We ran PBEsol on orthorhombic TaPtSi (Pnma) and found that its theoretical band gap is 0.00 eV. We ran PBEsol on the (100) surface of MgMnGe (P4/nmm) (5.7 Å film) and found that its theoretical band gap is 0.00 eV. We ran rev-vdW-DF2 on a (110) slab of RuPdGa₂ (approximately 9 Å thick, with Sn on the outermost Ga sites) and found that its theoretical band gap is 0.00 eV. We ran LDA on TaFe (Pm-3m) and found that its theoretical band gap is 0.00 eV. We ran HSE12 on monoclinic LuScTl₂Se₄ (P2/m) and found that its theoretical band gap is 1.40 eV. When the (100) surface of Zr2PdH2 (I4/mmm) (7.9 Å film) is calculated with HSE06, the theoretical band gap is 0.00 eV. We ran PBEsol on rhombohedral MnCo₄Al₃ (R3̄m) and found that its theoretical band gap is 0.00 eV. We ran r2SCAN+rVV10 on Pb2Sn2TeSe3 (Cm) and found that its theoretical band gap is 0.76 eV. When the tetragonal Sn₃Sb₂As (110) surface (I4/mmm) (12.0 Å slab) is calculated with HSE12, the theoretical band gap is 0.00 eV. When the tetragonal Ca₂ScPd₃ (101) surface (P4/mmm) (9.6 Å slab) is calculated with HSE06, the theoretical band gap is 0.00 eV. We ran HSE06 on tetragonal CaRuNiGa₂ (I4̄m2) and found that its theoretical band gap is 0.00 eV. When rhombohedral LiN₃ (R3̄m) is calculated with sX-LDA, the theoretical band gap is 4.46 eV. We ran HISS on the hexagonal ScAuIn (101̄0) surface (P6₃/mmc) (12.4 Å slab) and found that its theoretical band gap is 0.00 eV. When the (100) surface of BeZnS2 (Pna21) (15.5 Å film) is calculated with HSE06, the theoretical band gap is 4.33 eV. When the tetragonal Rb₂NaMnF₆ (100) surface (I4/mmm) (8.8 Å slab) is calculated with PBEsol+DMFT, the theoretical band gap is 3.35 eV. We ran HSE06 on the tetragonal BaPtGa₃ (100) surface (I4mm) (6.7 Å slab) and found that its theoretical band gap is 0.00 eV. We ran HSEsol+SOC on the hexagonal Y₂LuScO₆ (112̄0) surface (P6̄m2) (5.4 Å slab) and found that its theoretical band gap is 3.84 eV. When a (110) slab of BaPdS₂ (approximately 11 Å thick, with Ca on the outermost Ba sites) is calculated with HSEsol, the theoretical band gap is 1.53 eV. We ran r2SCAN+D3(BJ) on the monoclinic YBiO₄ (001) surface (P2/c) (10.9 Å slab) and found that its theoretical band gap is 1.49 eV. We ran r2SCAN+rVV10 on the (11-20) surface of SrAg2Te2 (P-3m1) (9.3 Å film) and found that its theoretical band gap is 1.66 eV. We ran HSE06 on the (110) surface of Pd2ZnIn (Fm-3m) (4.4 Å film) and found that its theoretical band gap is 0.00 eV. We ran HSE06 on Nb4CuGaC2 (P-6m2) and found that its theoretical band gap is 0.00 eV. When the tetragonal Sc₃Se (110) surface (I4̄) (7.8 Å slab) is calculated with optB88-vdW, the theoretical band gap is 0.00 eV. We ran PBEsol on the tetragonal NpCuPO (100) surface (P4/nmm) (3.7 Å slab) and found that its theoretical band gap is 0.00 eV.